At the HISS level, vanadium (V, which isn't a vacancy) on Ga's site in zinc-blende GaAs (F-43m) (net spin 2 μB at charge 0 and 3 μB at charge -1) (remark: this method missed its lab check) shows a transition level above valence band (0/-1) of 1.14 eV and a transition level below conduction band (0/-1) of 0.58 eV.
At the HSE06 level, zirconium-site germanium (GeZr) in tetragonal O2Zr (with the pure elements as reservoirs) (remark: a hybrid suits this metal reservoir poorly; not checked against measurements) shows a formation energy with Fermi level in mid gap of 6.13 eV, a most stable charge with Fermi level in mid gap of 0.00 e, a formation energy with Fermi level at valence band top (charge 0) of 6.13 eV and a formation energy with Fermi level at valence band top (charge -2) of 15.01 eV.
At the r2SCAN+rVV10 level, the reaction N(surface) + O2(g) → 2 O(surface) + 1/2 N2(g) on initially bare TiN(100), after replacing 11.2 N per nm² by 2 O each (0.71 nm² cell) (remark: not checked against measurements; a rebuilt layer, which a real surface needn't reach) shows a mean reaction energy (from zero up to this coverage) of -6.33 eV.
According to r2SCAN, Ag on Ta's site in B-Ta2O5 (C2/c) (remark: the spin is unsure) has a local moment on the Ag atom (charge -3, in its PAW sphere) of 0.52 μB.